Computed values

BaMnSi₃O₉ [P-6c2, hexagonal] by r2SCAN+U => total magnetic moment per atom 0.0 μB/atom
Mg₁₄FeSn [Amm2, orthorhombic] by r2SCAN meta-GGA => total magnetic moment per atom 0.0 μB/atom